Task: estimate the hybrid DFT (HSE06) result for Ba2CuF6 (I4/mmm, tetragonal) (remark: doubtful: it includes the strain energy of another functional's geometry).
Answer: formation energy -3.3 eV/atom

Task: estimate the PET-OMAD-S (machine-learned potential) result for Zn2SnSiAs4 (I-4).
Answer: volume per atom 23 Å³/atom

Q: What does r2SCAN+rVV10 give for C5FeO5 (C2/c, monoclinic) (under 1.5 GPa pressure) (remark: doubtful)?
A: The reciprocal of the direction-averaged inverse hole effective mass is 5.360 m0.

Q: What does DFT (LDA) give for C4Br4S3 (P-1, triclinic) (remark: doubtful: it includes the strain energy of another functional's geometry)?
A: The formation energy is 0.1 eV/atom.